Calculated properties

Task: estimate the PBEsol result for MgCdHgSe3 (space group Cm).
Answer: bulk modulus 50 GPa

Task: estimate the HSE06 result for Mg2Zn4SeS4Te (space group P3).
Answer: bulk modulus 61 GPa

Task: estimate the PBEsol result for LiZn2InO4 (space group I-42m).
Answer: bulk modulus 104 GPa

Task: estimate the SevenNet-0 (machine-learned potential) result for intermetallic ScCdAg₂ (space group P4mm) (remark: doubtful: it relaxed to a cell whose proportions differ from the given one's by over 8%).
Answer: bulk modulus 76 GPa